First-principles data

Calculations on Sc3Ir2Zn [P4/mmm] with GGA-PBEsol yield a density of 9.628 g cm⁻³, a mean NN distance of 2.774 Å, a cell length a of 3.171 Å, a unit cell dimension c of 10.03 Å and a ⟨d$_{NN}$⟩ (Ir site, 8-fold coordination) of 2.768 Å. With rVV10, we obtain for C$_6$H$_{15}$Cl$_3$CuN$_2$O [Pna2$_1$] (under 1 GPa pressure) a magnetic moment per atom of 0.04 μB per atom. Calculations on Cu$_2$MnGeS$_4$ [I$\bar{4}$2m] with r²SCAN yield a theoretical band gap of 0.63 eV. In the lab, Cu2MnGeS4 (Pmn21) shows a band gap of 1.9 eV. Calculations on copper(II) aluminate spinel (uniaxial [111] strain of -1%) with GGA-PBEsol yield a theoretical band gap of 0.00 eV.